{"formula": "triclinic InGa₇O₁₂", "sg": "P-1", "case": "Mg_Ga defect, 2i site at (0.28, 0.04, 0.04)", "xc": "hybrid DFT (HSE06)", "remark": "further charges may be stable", "ε(+/0) − Ev [eV]": 0.19, "Ec − ε(+/0) [eV]": 3.74, "ε(0/−) − Ev [eV]": 0.84, "Ec − ε(0/−) [eV]": 3.09}
{"formula": "beta-Si₃N₄", "case": "Mnᵢ defect, at the defect's most favorable μ limit", "xc": "r2SCAN with HSE06 band edges", "formation energy at the VBM for charge state +2 [eV]": -2.12, "formation energy at the VBM for charge state 0 [eV]": 4.93, "formation energy at the VBM for charge state -1 [eV]": 10.41, "formation energy at the VBM for charge state -2 [eV]": 15.73, "formation energy at the VBM for charge state -3 [eV]": 20.17}
{"formula": "scheelite-type CaMoO₄", "case": "V_Ca⁰ defect, Ca-rich chemical potentials", "xc": "DFT (r2SCAN)", "defect formation enthalpy ΔHf [eV]": 11.33}
{"formula": "tetragonal Sr₃AlO₄F (100)", "sg": "I4/mcm", "case": "outermost layer Sr, subsurface 2 O", "xc": "DFT (r2SCAN)", "lowest empty surface level below the bottom of the conduction band [eV]": 1.54, "half the trace of the surface stress tensor (tensile positive) [N/m]": 0.8}
{"formula": "CuInSiS4", "sg": "I-4", "case": "(112) surface, ending in 2 S over S, from the bulk band edges", "xc": "DFT (r2SCAN)", "electron affinity χ [eV]": 4.55}
{"formula": "monoclinic Sr₂Zn₂As₃ (010)", "sg": "C2/m", "case": "outermost layer Sr₂Zn₂As₃, subsurface Sr₂Zn₂As₃", "xc": "DFT (r2SCAN)", "half the trace of the surface stress tensor (tensile positive) [N/m]": 0.4}
{"formula": "ZnMoO4", "sg": "P-1", "case": "neutral O vacancy, site 2i at 0.26 0.87 0.76, O-rich", "xc": "DFT (r2SCAN)", "defect formation energy without geometry optimisation [eV]": 5.26, "ΔM_tot [μB]": 0.0}
{"formula": "chalcopyrite ZnSiSb₂", "case": "V_Zn⁰ defect, Zn-rich chemical potentials", "xc": "r2SCAN+rVV10", "defect formation enthalpy ΔHf [eV]": 1.33}